amorphous Si3N4, surface groups: 4.3 NH2/nm² + 4.3 NH/nm², reaction [C5HF6O2]* + HfCp(NMe2)3 → NMe2* + [C5HF6O2]Hf(C5H5)(NMe2)2 (HfCp(NMe2)3 = (cyclopentadienyl)tris(dimethylamido)hafnium) at a full inhibitor layer of hexafluoroacetylacetone (enol) (bound by Hhfac + NH2* → C5HO2F6* + NH3; 1.7 per nm²), less one molecule per cell,, lateral cell area 1.16 nm², under 10 Pa of gas by transition-state theory on rev-vdW-DF2//r2SCAN+rVV10 (remark: not checked against measurements; a higher saddle may lie on the way; from a constrained structure, not a true saddle; its edge-sharing tetrahedra may be unusually reactive; one patch of a glass that a learned potential made; other bonds change too; the slab has a lower form; with estimated vibrations) => log₁₀ of the net reaction rate per surface site (s⁻¹) at 150 °C, side reactions ignored -21.3, log₁₀ of the net reaction rate per surface site (s⁻¹) at 250 °C, side reactions ignored -18.1, log₁₀ of the net reaction rate per surface site (s⁻¹) at 350 °C, side reactions ignored -15.8
amorphous SiO2 with 4.1 OH per nm², carrying the product of O-H* + MoCp2H2 → O-MoH(C5H5)2* + H2, reaction MoH(C5H5)2* + H2 → MoH2(C5H5)* + CpH, 1.45 nm² cell, gas at 10 Pa by transition-state theory on optB88-vdW//r2SCAN+rVV10 (remark: not checked against measurements; from a constrained structure, not a true saddle; one patch of a glass that a learned potential made; the precursor's own reaction is doubtful; the slab has a lower form; with estimated vibrations) => log₁₀ of the net reaction rate per surface site (s⁻¹) at 150 °C, side reactions ignored -18.6, log₁₀ of the net reaction rate per surface site (s⁻¹) at 250 °C, side reactions ignored -14.4, log₁₀ of the net reaction rate per surface site (s⁻¹) at 350 °C, side reactions ignored -11.6, log₁₀ of the net reaction rate per surface site (s⁻¹) at 450 °C, side reactions ignored -9.5
bare Ru(0001), reaction Ru(tmm)(CO)3 → C7H5O3Ru* + H* (by C-H scission; Ru(tmm)(CO)3 = tricarbonyl(trimethylenemethane)ruthenium) at a full inhibitor layer of methanesulfonic acid (bound by MeSO3H → CH3SO3* + ½ H2; 5.7 per nm²), less one molecule per cell,, 1.57 nm² cell, gas at 10 Pa by transition-state theory on optB88-vdW//r2SCAN+rVV10 (remark: not checked against measurements; assumes that the H is carried off; the inhibitors move aside, over an unknown barrier; with estimated vibrations) => log₁₀ of the net reaction rate per surface site (s⁻¹) at 150 °C, side reactions ignored -20.5, log₁₀ of the net reaction rate per surface site (s⁻¹) at 250 °C, side reactions ignored -16.8, log₁₀ of the net reaction rate per surface site (s⁻¹) at 350 °C, side reactions ignored -14.3
W(110) (clean surface), reaction [C5H14NSi]* + Ta(NMe2)5 → NMe2* + [C5H14NSi]Ta(NMe2)4* (Ta(NMe2)5 = pentakis(dimethylamido)tantalum) at a full inhibitor layer of (dimethylamino)trimethylsilane (bound by SiMe3(NMe2) → SiC5H14N* + ½ H2; 2.0 per nm²), lateral cell area 1.48 nm², under 10 Pa of gas by transition-state theory on optB88-vdW//r2SCAN+rVV10 (remark: not checked against measurements; from a constrained structure, not a true saddle; the final products' energy is unknown; with estimated vibrations) => log₁₀ of the net reaction rate per surface site (s⁻¹) at 150 °C, side reactions ignored -49.8, log₁₀ of the net reaction rate per surface site (s⁻¹) at 250 °C, side reactions ignored -41.5, log₁₀ of the net reaction rate per surface site (s⁻¹) at 350 °C, side reactions ignored -35.8
amorphous Al2O3 surface bearing 7.2 OH groups per nm², reaction OH* + FC6H4NH2 → C6H5FN* + H2O, lateral cell area 1.11 nm², under 10 Pa of gas by transition-state theory on optB88-vdW//r2SCAN+rVV10 (remark: r2SCAN+rVV10 missed its lab check on sticking probabilities; one patch of a glass that a learned potential made; the slab has a lower form) => log₁₀ of the net reaction rate per surface site (s⁻¹) at 150 °C, side reactions ignored -4.3, log₁₀ of the net reaction rate per surface site (s⁻¹) at 250 °C, side reactions ignored -2.0, log₁₀ of the net reaction rate per surface site (s⁻¹) at 350 °C, side reactions ignored -1.9, log₁₀ of the net reaction rate per surface site (s⁻¹) at 450 °C, side reactions ignored -1.9